Calculated properties

Task: estimate the DFT-r2SCAN result for C on the N site (C_N) (site 2 of 6) in ScAl₂N₃ (space group Cm) (5.56% C doping).
Answer: total spin moment ms of the cell 0.998 μB and largest local spin magnetic moment μ_spin 0.321 μB

Q: What does DFT-HSE06 give for a CrMo₂CN₂(112̄0) slab (space group P6̄m2) (4.2 Å thick layer) (remark: doubtful: it includes the strain energy of another functional's geometry)?
A: The E_surf is 2.9 J/m^2.

Q: What does DFT-r2SCAN give for Cr on the Fe site (Cr_Fe) in alpha-FeSi₂ (1/8 substitution)?
A: The DOS near EF (about ±0.4 eV) is 0.249 states/eV per atom.

When undoped AlN (wurtzite, P63mc) is measured, the band gap is 6.2 eV (298 K).
Task: estimate the DFT-HSE06 result for Fe on the Al site (Fe_Al) in AlN (space group Fm3̄m) (1/16 substitution) (remark: doubtful: the run may have ended in a false, metastable or unconverged electronic or spin state).
Answer: computed maximum gap around the Fermi energy 1.645 eV, computed E_LUMO − E_HOMO 1.625 eV, total spin moment ms of the cell 1 μB and largest local spin magnetic moment μ_spin 1.023 μB